Simulation summary

Crystal  Symmetry  System  Method  Remark  Result
RbNa₂Au₃Bi₂  R-3m  -  GGA-PBEsol  -  shear modulus (Hill average) 14.46 GPa; Young's modulus (Hill average) 36.65 GPa; elastic constant C11 49.50 GPa; elastic constant C12 25.89 GPa; elastic constant C13 16.95 GPa; elastic constant C33 29.85 GPa
Te₃SeO₈  C2  -  GGA-PBEsol  doubtful: the cell and its end members may not have kept one structure  energy of mixing from TeO2 and SeO2 in the P41212 structure 2.342 meV/atom
Ca4YSe5  I4/m  (100) surface, 9.2 Å film  LDA  doubtful  work function 2.74 eV
TiMoAl₂(010)  Imm2  12.6 Å thin film  r2SCAN+D3(BJ)-ATM  -  work function 4.32 eV
RbIF(001)  I4/mmm  10.3 Å thin film  LDA  -  work function 6.87 eV
Ta₃B₄  Immm  rhenium on the tantalum site (7-fold site), 1 out of 15  vdW-DF-cx  doubtful: it includes the strain energy of another functional's geometry  substitution energy 1.53 eV
Co₂ZnAl₃(101)  P4/mmm  5.5 Å thin film  LDA  -  magnetic moment 0.00 μB per atom
ordered Cd₀.₅Zn₀.₅S₀.₅Se₀.₅  P-4m2  copper on the zinc site (next to 4 S), 1 out of 8  PBEsol+SOC  doubtful: the moment doesn't fit the electron count, so bands are partly filled on this k-mesh  net spin moment of the cell 0.850 μB; largest spin moment on one atom 0.278 μB; largest orbital moment on one atom, in size 0.065 μB
ordered Hg₀.₂Zn₀.₈S₀.₂Te₀.₈  R3m  -  EV93  -  hole mass (harmonic mean over directions) 0.213 m_e
Pd₅Au₄Bi  P4/mmm  -  r²SCAN  -  volume 17.1 Å³ per atom
TaMn2Ge  P4/mmm  Hf substituting for Ta, 1 in 8  GGA-PBEsol  -  density of states within about 0.4 eV of the Fermi level 0.814 states/eV per atom; net spin moment of the cell 8.579 μB; largest spin moment on one atom 0.649 μB
HfTiNi8  P4/m  -  r²SCAN  -  formation energy -0.26 eV per atom
Ga₅Al₂As₆Sb  R3m  neutral gallium-site vacancy (site 5 of 5), periodic cell with 42 atoms  r2SCAN+D3(BJ)  doubtful  net spin moment of the cell 0.933 μB; largest spin moment on one atom 0.222 μB
MgScNO  P4/mmm  neutral nitrogen-site vacancy, 32-atom supercell, elemental reference states  HSE  doubtful: it includes the strain energy of another functional's geometry  formation energy 4.57 eV
Cu₂HgSiSSe₃(010)  Cm  12.0 Å thin film  HISS  -  electron affinity 4.54 eV
Ti₅Co₇(10-10)  P-3m1  8.2 Å thin film  GGA-PBEsol  -  mean distance to the nearest neighbour 2.384 Å; distance between the film's outermost nuclei 6.981 Å; shortest distance between two atoms 2.205 Å